Calculated properties

With HSE06 + SOC, we obtain for orthorhombic Cu2CdGeSe2S2 in Fmm2 a undoped conductivity over relaxation time (a, 600 K) of 4e-05 ×10¹⁸ per Ω m s, a undoped conductivity over relaxation time (a, 900 K) of 0.0038 ×10¹⁸ per Ω m s, a undoped conductivity over relaxation time (b, 600 K) of 3.5e-05 ×10¹⁸ per Ω m s, a undoped conductivity over relaxation time (b, 900 K) of 0.0033 ×10¹⁸ per Ω m s, a undoped conductivity over relaxation time (c, 600 K) of 4.1e-05 ×10¹⁸ per Ω m s and a undoped conductivity over relaxation time (c, 900 K) of 0.0038 ×10¹⁸ per Ω m s. With r2SCAN, we obtain for orthorhombic Sc2CoPtGa4 in Amm2 a field gradient Vzz (Pt) of 14.3 ×10²¹ V/m² and a field gradient's asymmetry (Pt) of 0.15. With r2SCAN, we obtain for Co2RuIr2 in P-3m1 a field gradient Vzz (Ru) of 0.51 ×10²¹ V/m². Calculations on Mn2Co2RhPtAl2 in P-4m2 with r2SCAN + SOC yield a magnetic anisotropy constant of -0.19 MJ/m³ and a magnetic anisotropy energy of -0.031 meV per magnetic atom. Calculations on the point defect O(N) in tetragonal Li8N2Se in I41md (in the growth regime where the defect forms most readily) with r2SCAN with HSE06 band edges (remark: further charges may be stable) yield a formation energy with Fermi level at valence band top (charge +1) of -1.05 eV. Calculations on monoclinic CaFeCl6 in C2/c with HSE06 yield a calculated band gap of 1.56 eV. Calculations on BaCaMgBi2 in Cmc21 with r2SCAN + SOC (remark: The undoped crystal's own electrons and holes change the coefficient by 10 μV/K or more up to 10¹⁸ per cm³ at 300 K, up to 10¹⁹ at 600 K and up to 10²⁰ at 900 K, and the second set's often at heavier doping and lower temperature too. Those values, of which some even have their sign reversed, hang on the gap, and on giving electrons and holes the same relaxation time. r2SCAN usually makes a gap too narrow. HSE06 gives these bands a gap of 0.11 eV) yield a undoped Seebeck coefficient (300 K) of 31 μV/K, a undoped Seebeck coefficient (600 K) of 0 μV/K and a undoped Seebeck coefficient (900 K) of -11 μV/K. With r2SCAN, we obtain for tetragonal HfNb2Pd5Pt4 in I4/mmm a field gradient Vzz (Hf) of -11.3 ×10²¹ V/m², a quadrupole coupling size (Hf) of 922 MHz and a highest NQR line (Hf) of 198 MHz. With r2SCAN, we obtain for Ir-193 Mossbauer data on tetragonal Ti3Ir2Pd in P4/mmm a quadrupole splitting (Ir) of 1.05 mm/s, a field gradient Vzz (Ir) of 6.79 ×10²¹ V/m² and a field gradient's asymmetry (Ir) of 0.00. Calculations on the point defect C(O) in parawollastonite (CaSiO3) (4e (0.27, 0.12, 0.39)) with r2SCAN with HSE06 band edges yield a transition level above valence band (+4/+3) of 1.34 eV. With r2SCAN with HSE06 band edges, we obtain for the Sr/InAlP2 (001) interface (remark: this method failed a lab check: a barrier's change between two contacts on one III–V crystal; this method failed a lab check: a barrier's change between two nitrides or other such compounds on Si or Ge) an electron barrier of 0.76 eV. With r2SCAN, we obtain for tetragonal IrPdAl2 in P4/mmm a field gradient Vzz (Ir) of 9.45 ×10²¹ V/m², a field gradient's asymmetry (Ir) of 0.00, a quadrupole coupling size (Ir) of 186 MHz and a highest NQR line (Ir) of 93.2 MHz.